Calculated properties

At the HSE06 level, an Y-for-In substitution (Y_{In}) in indium monoarsenide (InAs) shows a shortest Y–As separation, defect charge 0 of 2.72 angstrom and an off-centre displacement of the Y atom at charge 0 of 0.15 angstrom.